{"compound": "trigonal Zr3Te2S4", "space_group": "P3m1", "method": "Boltzmann equation in r²SCAN+rVV10", "remark": "without scattering by electrons", "ratio of the lattice thermal conductivity in r2SCAN with dispersion forces at 300 K in the best direction to that in the worst": 13.7, "lattice thermal conductivity in its worst direction at 300 K by the Boltzmann equation in r2SCAN [W/(m K)]": 0.83, "mean lattice thermal conductivity at 300 K by the Boltzmann equation in r2SCAN [W/(m K)]": 7.82}